reaction Ru(cymene)(tmm)* → Ru(cyclo[C(C(CH3)2)CHCHC(CH3)CHCH])(tmm)* + H* on Ru(0001) precovered with 5.0 O per nm², 1.59 nm² cell, cymene: p-cymene, tmm: trimethylenemethane by optB88-vdW//rev-vdW-DF2 (remark: the same calculation in rev-vdW-DF2 missed its lab check on clean surfaces' barriers) → forward activation barrier from the adsorbed reactant 0.78 eV, transition-state energy relative to that on the clean surface, both referenced to the gas phase 0.59 eV
the reaction H2O2* → OOH* + H* on Ir(111) precovered with 2.9 PF3 per nm², 1.03 nm² cell by rev-vdW-DF2 (remark: this method missed its lab check on clean surfaces' barriers; a reactant or product has no intact minimum; further bonds break past the saddle) → forward activation barrier from the adsorbed reactant 0.63 eV, transition-state energy relative to that on the clean surface, both referenced to the gas phase 0.05 eV
dissociation of adsorbed HCHO into adsorbed HCO and H on N(CH3)2-precovered Mo(110) (4.5 N(CH3)2 per nm²), slab cell with a surface area of 1.12 nm² by RPBE//rev-vdW-DF2 (remark: the layer rearranges into a higher form than its reference, and a lower one may exist) → forward activation barrier from the adsorbed reactant 0.58 eV, reverse barrier referenced to the products adsorbed separately 0.99 eV, transition-state energy relative to that on the clean surface, both referenced to the gas phase 0.98 eV
reaction Si2H6* → 2 SiH3* on Ru/Si-terminated CsCl-type RuSi(110) precovered with 7.2 Cl per nm², slab cell with a surface area of 0.97 nm² by r2SCAN+rVV10//rev-vdW-DF2 (remark: the same calculation in rev-vdW-DF2 missed its lab check on clean surfaces' barriers; the surface itself rearranges; the layer rearranges into a higher form than its reference, and a lower one may exist) → forward activation barrier from the adsorbed reactant 0.68 eV, reverse barrier referenced to the products adsorbed separately 0.67 eV, transition-state energy relative to that on the clean surface, both referenced to the gas phase 0.88 eV